* Ni5CoFeMn (space group Pmm2, no. 25), biaxially strained by +1.2% in the (001) plane: MEAM (force field) elastic strain energy 2.399 meV atom⁻¹, half-trace of the in-plane stress tensor (compression negative) 2.786 GPa
* GaIn3Te2Se2 (space group P3m1, no. 156), biaxially strained by +2% in the (0001) plane: PET-OMAD-S+D3(BJ) (machine-learned potential) elastic strain energy 5.349 meV atom⁻¹, half-trace of the in-plane stress tensor (compression negative) 1.422 GPa
* tetragonal perovskite TiBaO3, biaxially strained by -1.5% in the (100) plane: GGA-PBEsol elastic strain energy 4.842 meV atom⁻¹, half-trace of the in-plane stress tensor (compression negative) -4.101 GPa
* W2MoS6, sheet, +2.4% uniaxial strain in its plane, at right angles to a shortest lattice vector, other dimensions held: Stillinger-Weber (force field) elastic strain energy 5.890 meV atom⁻¹, uniaxial stress (tension positive) 2.731 N/m